With HSE, we obtain for Si on Te's site in trigonal Te (P3121) (remark: a further charge may be stable; this method missed its lab check) an upper limit of the stable charge-state range of 0.00 e and a lowest stable charge state of -2 e.
Calculations on a B_Zr center in monoclinic zirconium dioxide (charge state -1, off-site B (interstitial–vacancy-like), free-carrier scattering neglected, directionally averaged) with HSE06 (partly with r²SCAN force constants) + T-matrix and Boltzmann transport (remark: the same calculation in r2SCAN missed its lab check on dopants that give free carriers; the defect's scattering is probably a little low; the host's anharmonic force constants fit less well than usual) yield a critical defect density nc for a 10% loss of lattice thermal conductivity (LTC) at 300 K of 3.9e+19 cm^-3 and a critical defect density nc for a 50% loss of lattice thermal conductivity (LTC) at 300 K of 5.7e+20 cm^-3.